{"compound": "Zr4NO", "space_group": "Pmmm, No. 47", "method": "MACE-MPA-0 (machine-learned potential)", "volume [Å³/atom]": 16.4}
{"compound": "Ni3Nb2Si4", "space_group": "P-3m1, No. 164", "method": "LDA", "density of states within about 0.2 eV of the Fermi level [states/eV per atom]": 0.383}